DFT results

| Crystal | Space group | Case | Method | Remark | Result |
|---|---|---|---|---|---|
| alpha-alumina | - | nickel at an interstitial site, charge +3, spin 1/2, about Ci symmetry, nucleus: O with 1 Ni at 1.85 Å and 4 Al at 1.92 to 2.20 Å, 1.85 Å from the atom with the most spin, mean of 2 alike | HSE06 | - | isotropic ¹⁷O hyperfine coupling a -10.3 MHz; axial ¹⁷O hyperfine coupling b (A∥ = a + 2b) -0.64 MHz; quadrupole coupling eQVzz/h of ¹⁷O -4.81 MHz; field-gradient asymmetry η 0.63; net spin on the atom (in its Voronoi cell) -0.008 electrons; net s spin on the atom (in its PAW sphere) 0.001 electrons |
| monoclinic ZrO2 | P21/c | F on O's site next to Sr on Zr's site, charge 0, spin 1/2, on the O site with 3 Zr at a mean 2.09 Å, about C1 symmetry, nucleus: O with 1 O at 2.09 Å and 4 Zr at 2.21 to 2.44 Å, 2.09 Å from the atom with the most spin | PBEsol on HSE06 geometries | this charge is never the stable one | isotropic ¹⁷O hyperfine coupling a -57.7 MHz; axial ¹⁷O hyperfine coupling b (A∥ = a + 2b) -61.4 MHz; quadrupole coupling eQVzz/h of ¹⁷O -5.75 MHz; net spin on the atom (in its Voronoi cell) 0.393 electrons |